DFT results

crystal, system, functional, remark, "surface reaction energy ΔE, each adsorbate in its own cell [eV]"
reaction Rh(acac)(cod)* → Rh(cyclo[CH2CH2CHCHCH2CHCHCH])(acac)* + H* on Rh(100), "acac: acetylacetonate, cod: 1,5-cyclooctadiene", optB88-vdW//rev-vdW-DF2, this method puts whole depositions too far uphill, -0.12